Calculated properties

cleavage of the Si–O bond by aqueous HF2⁻ in the SiF3-OSi(OH)3 cluster model of SiO2, without additional explicit water molecules, etchant 1 mol L⁻¹, associative route by PBE0-D3(BJ)/SMD//B3LYP-D4 (remark: this method missed its lab check; with so few waters the separated reactants lie too high, so the etchant seems too reactive) => Gibbs free energy change from the separated reactants to the product complex at 25 °C -42.9 kJ/mol
gaseous W(CO)5(CNMe)⁻, doublet, in loosely held pieces, anion of: pentacarbonyl(methyl isocyanide)tungsten by ωB97X-D3(BJ) => W partial atomic charge (Hirshfeld) -0.05 e, W Hirshfeld spin population 0.35
elementary step CH2C* → CHC* + H* on the Al/Cu-terminated η2-CuAl(001) surface, with cell axes ordered b < c < a by r2SCAN+rVV10//rev-vdW-DF2 (remark: the same calculation in rev-vdW-DF2 missed its lab check) => activation energy from the adsorbed reactant 1.05 eV
2H polytype of MoTe2 (P63/mmc) with bromine replacing 6.25% of the tellurium (1.6×10²¹ dopant atoms per cm³), bulk vdW solid, neutral dopant array, undoped-host lattice parameters from r2SCAN+rVV10, site point group m, SOC off by HSE06 on r2SCAN+rVV10 geometries (remark: not checked against measurements; another form is close in energy, and other methods may prefer it) => computed mean energy of the in-gap dopant band (majority spin, VBM = 0) 0.33 eV, computed offset from the valence band maximum to the bottom of the majority-spin in-gap dopant band 0.10 eV, computed highest energy of the dopant-induced gap band in the majority spin channel with respect to the VBM 0.47 eV, electron occupancy of the in-gap impurity band in the majority-spin channel 100 %, weight of the majority-spin in-gap impurity states on the Br site 4 %, percentage of the dopant-induced majority-spin band in the gap residing on the atoms next to bromine 65 %
In transport along the (11-22)/[1-100] symmetric tilt grain boundary in hexagonal close-packed Ru by RPBE (remark: the same calculation in r2SCAN missed its lab check) => energy of In in the substitutional position above its ground-state configuration there 0.00 eV, energy of the In_Ru–V_Ru pair relative to the most stable In state there 1.61 eV
product complex of Nb(N(CH3)2)5 + HCl → Nb(N(CH3)2)4Cl + HN(CH3)2 (gas-phase protolysis), singlet state by ωB97X-D3(BJ) => length of the Nb–N bond that is cleaved in the reaction 2.48 Å, Mayer bond order for the niobium–nitrogen bond that undergoes cleavage in the reaction 0.30, length of the H–Cl bond that is cleaved in the reaction 2.45 Å, Mayer bond order for the hydrogen–chlorine bond that undergoes cleavage in the reaction 0.04, d(Nb–Cl) for the bond formed by the reaction 2.52 Å, MBO(Nb–Cl) for the bond formed during the reaction 0.93
cubic zinc-blende AlN with 8.33% of the cations substituted by Li and 16.7% by Hf, fully relaxed, single Al36Hf8Li4N48 SQS by r²SCAN (remark: the same calculation in HSE06 missed its lab check) => computed E_gap (counting any defect levels) 0.98 eV
C on O's site with added H near the interface of amorphous Al2O3 on β-Ga2O3(-201), 0.8 Å on the β-Ga2O3 side of interface 1 by r²SCAN (remark: one site in one model; the passivant doesn't stay bonded at the defect; includes a wider rearrangement of the stack; an unsure charge correction; the same calculation in HSE06 missed its lab check) => (+5/+1) charge transition level above the VBM of β-Ga2O3 1.82 eV
4H-silicon carbide, Sc-on-Si substitution complexed with a Be-on-Si substitution (ScSi–BeSi), 4H polytype, charge -1, on the Si site with 4 C at 1.88 to 1.89 Å, atom: Be with 4 C at 1.77 to 2.08 Å, part of the defect by r2SCAN ΔSCF (remark: such values missed their lab check, which had only other elements; HSE06 may give another structure) => Be 1s core-level shift with respect to Be_Si in the -2 charge state 0.73 eV
amorphous In-Ga-Zn-O (In:Ga:Zn = 5:1:3), Zn atom (bonded to 5 O; 2.30 Å from the defect) at interstitial H (charge -1; as a hydroxyl; nearest metals Zn at 2.3 Å, In at 2.6 Å, Ga at 2.8 Å, In at 2.9 Å and Zn at 3.0 Å) by LAK on r2SCAN geometries (remark: such values missed their lab check; a learned potential made the glass; it may ionize in a larger cell; metals trap two of the electrons, and in HSE06 such forms are almost never as stable as charge +1) => electric quadrupole interaction constant C_Q(⁶⁷Zn) -11.6 MHz
SiO2 layer on the 4H-SiC(11-20) surface, Si atom (bonded to 2 O at 1.64 to 1.68 Å, 1 C at 1.94 Å and 1 Si at 2.52 Å; 1.5 Å from the defect's centre; 0.9 Å into the amorphous SiO2 from the interface) at an O vacancy (charge 0; 2.2 Å into the amorphous SiO2 from the interface) in a stack by HSE06 ΔSCF (remark: atoms' shifts narrowly missed their lab check; one small model of the interface; the frozen core made Si's shifts 12% too large in test molecules; includes this model's interface dipole) => shift in the silicon 2p core-electron binding energy from its mean inside the pristine 4H-SiC 1.17 eV
m-HfO2(-111) + 0.8 HCl nm⁻² (added to the bare surface), recoil ejection of HfCl from the surface, collective outward surface-normal recoil of 22.91 eV on HfCl with its co-shared ligands, 6 Hf-O and 2 Cl-Hf substrate bonds, Hf 1.82 Å below the highest atom, 1.31 nm² cell, 0 K, one trajectory, ejecta = kicked atoms and ligands that came along, less those that separated by r2SCAN molecular dynamics => backward pull on the departing fragment at 11.8 fs 6.53 eV/Å, backward pull on the departing fragment at 23.8 fs 6.73 eV/Å, backward pull on the departing fragment at 37.3 fs 6.22 eV/Å, backward pull on the departing fragment at 52.3 fs 5.07 eV/Å, backward pull on the departing fragment at 68.8 fs 6.25 eV/Å, backward pull on the departing fragment at 88.3 fs 3.54 eV/Å
a-GaZnO (Ga:Zn = 2:1), O atom (of a hydroxyl; neighbours Ga at 1.90 Å (which has 3 O), Zn at 1.95 Å (4 O); H at 0.988 Å; 0.99 Å from the defect) at interstitial H (charge -1; as a hydroxyl; nearest metals Ga at 2.3 Å, Zn at 2.5 Å, Ga at 2.7 Å, Zn at 2.8 Å and Ga at 2.9 Å) by r²SCAN (remark: not checked against measurements; a learned potential made the glass; metals trap two of the electrons; without the cell's charged background, about 0.2 eV higher per unit of positive charge; with the core hole its sign may differ) => initial-state contribution to the O 1s binding energy shift from the average over O atoms in the defect-free film 0.05 eV, O 1s binding energy shift in the initial-state approximation, relative to the same atom without the defect 0.62 eV
C (space group Fd-3m), O on C's site next to O on C's site, charge -1, spin 1/2, about Cs symmetry, nucleus: C with 3 C at 1.48 to 1.49 Å, with the most spin by DD-PBE0 on HSE06 geometries => ¹³C isotropic hyperfine parameter a_iso 170 MHz, anisotropic ¹³C HFC A_aniso (A∥ = A_iso + 2A_aniso) 70.2 MHz, Voronoi spin population of the atom 0.593 electrons
a-InZnO (In:Zn = 1:5), O atom (of those within 4 Å) whose 1s level changes most at an O vacancy (charge 0) by r2SCAN with a full core hole (remark: such values missed their lab check; a learned potential made the glass; some sites may ionize in a larger cell; some sites include a lasting rearrangement of the glass) => centre of gravity of the oxygen K-edge absorption spectrum over 528–548 eV, with 1 eV broadening and calibration to the measured peak of ZnO, averaged across 24 sites 538.48 eV, O K-edge absorption centroid (528–548 eV, 1 eV broadening, calibrated to the measured ZnO peak, minimum over 24 sites) 538.14 eV, center of gravity of the O K-edge absorption spectrum between 528 and 548 eV (broadened by 1 eV, calibrated against the measured peak of ZnO, highest of 24 sites) 538.96 eV, site-to-site variation (1σ) in the O K-edge XAS centroid energy across 24 sites 0.23 eV, O K-edge XAS centroid (528–548 eV, 1 eV broadening, calibrated to the measured ZnO peak), averaged over the 9 sites bonded to 1 In and 3 Zn 538.46 eV, 8-site mean of the normalised first moment M_1/M_0 of the O K-edge XAS for absorbers bonded to 4 Zn (528–548 eV integration window, 1 eV broadening, calibrated against the measured ZnO peak) 538.56 eV
amorphous In-Ga-Zn-O (In:Ga:Zn = 1:1:2), O atom (bonded to 1 In, 1 Ga and 2 Zn; 3.87 Å from the defect) at interstitial H (charge +1; as a hydroxyl; nearest metals Zn at 2.4 Å, Zn at 2.6 Å, Ga at 2.6 Å, In at 2.8 Å and Ga at 2.8 Å) by LAK on r2SCAN geometries (remark: such values missed their lab check; a learned potential made the glass) => ¹⁷O C_Q 3.11 MHz
elementary step *H2O2 → *OOH + *H on Ir(111) in the presence of 1.9 adsorbed MeCp per nm², lateral cell area: 1.61 nm² by optB88-vdW//rev-vdW-DF2 (remark: the same calculation in rev-vdW-DF2 missed its lab check on clean surfaces' barriers) => activation energy from the adsorbed reactant 0.43 eV
SiH2Cl2* → SiHCl2* + H* on Si-terminated C54-TiSi2(111) with preadsorbed C6H6 at 1.7 nm⁻², lateral cell area: 1.82 nm² by r2SCAN+rVV10//rev-vdW-DF2 (remark: the same calculation in rev-vdW-DF2 missed its lab check on clean surfaces' barriers) => E_a of the reverse step, with the products adsorbed apart as the reference 0.56 eV, saddle-point energy with respect to the gaseous reactant -0.57 eV
a-InGaO (In:Ga = 2:1), O atom (bonded to 3 In at 2.06 to 2.08 Å), pristine, quenched model 7 by r²SCAN (remark: such values missed their lab check; a learned potential made the glass) => ¹⁷O C_Q 5.70 MHz, η_Q 0.27
O diffusion along the Σ5(210)[001] symmetric tilt GB in bcc Nb by r²SCAN (remark: this method missed its lab check) => [001] diffusion activation energy, migration plus any defect formation 1.09 eV, [1-20] diffusion activation energy, migration plus any defect formation 1.54 eV, activation energy in the easiest direction minus the bulk value -0.01 eV, ΔQ + E_seg for the direction of lowest activation energy, with ΔQ = Q_gb − Q_bulk -0.35 eV
Mo2C (space group Pbcn), In migration by the interstitial mechanism, axes a < c < b by r²SCAN (remark: not checked against measurements) => energy barrier for migration parallel to [001] 0.68 eV, barrier to long-range 3D migration 1.75 eV, formation energy of the highest transition state for In migration, referenced to bulk In 8.34 eV
gaseous CuO2, name: copper dioxide by binary-encounter-Bethe (BEB) theory on G0W0 levels//ωB97X-D3(BJ) (remark: not checked against measurements; a ground state's spin is unsure) => electron-impact total ionization cross section (TICS) at 100 eV 6.37 Å², electron-impact total ionization cross section (TICS) at 200 eV 5.97 Å², electron-impact total ionization cross section (TICS) at 500 eV 4.15 Å², electron-impact total ionization cross section (TICS) at 1000 eV 2.73 Å²
GaF3(01-12) (5-fold-coordinated site), ligand transfer F* + HCl → Cl* + HF, which hands Cl to a top Ga atom (originally bonded to 5 F), A = 2.01 nm² per surface cell by r2SCAN+rVV10 (remark: not checked against measurements; the ligand ends on another atom) => E(separated products) − E(most strongly bound state found) 1.47 eV
the product complex of the gas-phase ligand exchange Mo(CH3)2Cl2 + Al(CH3)3 → Mo(CH3)3Cl + Al(CH3)2Cl, triplet by PBE0-D3(BJ)//ωB97X-D3(BJ) (remark: not checked against measurements) => H(298 K) − ΣH(free reactants, 298 K) -103.4 kJ/mol
product complex for the gas-phase ligand-exchange reaction Pt(CH2CHCH2)2 + GeH4 → PtH(CH2CHCH2) + GeH3CH2CHCH2, singlet state by ωB97M-V//ωB97X-D3(BJ) (remark: not checked against measurements) => H(298 K) − ΣH(free reactants, 298 K) -40.6 kJ/mol
diamond (Fd-3m) with Sb on 1.56% of the C sites (2.8×10²¹ cm⁻³), periodic array of neutral dopants, at the undoped r2SCAN lattice, no spin-orbit coupling by TASK on r2SCAN geometries (remark: not checked against measurements) => free electrons per dopant 1
Zn diffusion in bulk Rh by r²SCAN (remark: this method missed its lab check) => energy of Zn in the substitutional position above its ground-state configuration there 0.00 eV, energy of the Zn_Rh–V_Rh pair relative to the most stable Zn state there 1.78 eV
ScF3(100) (5-fold-coordinated site), ligand transfer F* + SiCl2(CH3)2 → Cl* + SiFCl(CH3)2, which hands Cl to a top Sc atom (originally bonded to 5 F), A = 1.62 nm² per surface cell by HSE06-D3(BJ)//r2SCAN+rVV10 (remark: r2SCAN+rVV10 missed its lab check on barriers; a more strongly bound state lies off this path) => overall barrier including desorption (largest rise from any state to a later one) 0.77 eV
low-density non-crystalline InGaZnO4 (mass density 5.53 g/cm³), Zn atom (bonded to 5 O; 3.52 Å from the defect) at an O vacancy holding one H (charge -1; as H on metal; the missing O was bonded to 1 Ga and 2 Zn; nearest metals Zn at 1.2 Å, Zn at 1.8 Å, Ga at 1.9 Å, Zn at 3.3 Å and Ga at 3.8 Å) by LAK on r2SCAN geometries (remark: such values missed their lab check; a learned potential made the glass; it may ionize in a larger cell; metals trap two of the electrons, and in HSE06 such forms are almost never as stable as charge +1) => electric quadrupole interaction constant C_Q(⁶⁷Zn) 8.4 MHz
otherwise clean AlN(10-10), reaction H2O(g) + H* → OH* + H2(g) (exchange with a surface group; the molecule's H atom bonds to the surface group's H atom, and the rest of the molecule stays on the surface) at a surface Al atom, 1.23 nm² cell by HSE06-D3(BJ)//r2SCAN+rVV10 (remark: not checked against measurements) => ΔE‡ (from the adsorbed state) 0.66 eV, E_TS relative to separated reactants -0.87 eV, reverse barrier from the adsorbed products 0.45 eV
a-GaZnO (Ga:Zn = 1:5), Ga atom (neighbours O at 1.83, 1.84, 1.85 and 1.90 Å; nearest metal Zn at 2.73 Å; 3.41 Å from the defect) at interstitial H (charge +1; as a hydroxyl; nearest metals Zn at 2.5 Å, Zn at 2.5 Å, Zn at 2.6 Å, Zn at 2.8 Å and Zn at 2.9 Å) by r2SCAN ΔSCF (remark: not checked against measurements; a learned potential made the glass; includes a lasting rearrangement of the glass; without the cell's charged background, about 0.2 eV higher per unit of positive charge) => ΔE_B(Ga 2p) with respect to the pristine-film Ga average 0.54 eV
Re on Ru's site in amorphous Ru72B28, mean over sites by r²SCAN (remark: not checked against measurements; a learned potential made the glass) => substitution energy with bulk Re and bulk Ru as reference states -0.13 eV